First-principles data

According to rev-vdW-DF2//r²SCAN+rVV10, bis(cyclopentadienyl)ruthenium adsorbed on a full inhibitor layer of acetic acid (bound by AcOH → C2H3O2* + ½ H2; 7.6 per nm²), less one molecule per cell, on clean Ru(0001) (surface cell area 1.57 nm²) (remark: not checked against measurements) has an energy change on adsorption of the intact molecule (negative if bound) of -0.40 eV. At the r²SCAN+rVV10 level, tricarbonyl(trimethylenemethane)ruthenium adsorbed on a full inhibitor layer of acetic acid (bound by AcOH + OH* → C2H3O2* + H2O; 5.4 per nm²), less one molecule per cell, on a-Al2O3 with a surface OH coverage of 7.2 per nm² (surface cell area 1.11 nm²) (remark: not checked against measurements; one patch of a glass that a learned potential made; the reference layer relaxed to a lower form; the slab has a lower form) shows an energy change on adsorption of the intact molecule (negative if bound) of -0.57 eV. According to rev-vdW-DF2//r²SCAN+rVV10, MoO2Cl2 adsorbed on a full inhibitor layer of butyltrihydroxysilane (bound by Si(nBu)(OH)3 + NH2* → SiC4H11O3* + NH3; 3.4 per nm²) on amorphous Si3N4 with surface densities of 4.3 NH2 and 4.3 NH per nm² (surface cell area 1.16 nm²) (remark: not checked against measurements; one patch of a glass that a learned potential made; the slab has a lower form) has an energy change on adsorption of the intact molecule (negative if bound) of -0.32 eV. According to r²SCAN+rVV10, SiCl4 adsorbed on methylated a-SiO2 representing SiOCH, with surface densities of 2.8 nm⁻² for Si-CH3 and 1.4 nm⁻² for OH (surface cell area 1.45 nm²) (remark: not checked against measurements; one patch of a glass that a learned potential made; the slab may have a lower form) has an energy change on adsorption of the intact molecule (negative if bound) of -0.46 eV. At the optB88-vdW//r²SCAN+rVV10 level, dichlorobis(cyclopentadienyl)hafnium adsorbed on a full inhibitor layer of acetic acid (bound by AcOH → C2H3O2* + ½ H2; 7.4 per nm²) on clean W(110) (surface cell area 1.48 nm²) (remark: not checked against measurements) shows an energy change on adsorption of the intact molecule (negative if bound) of -0.66 eV.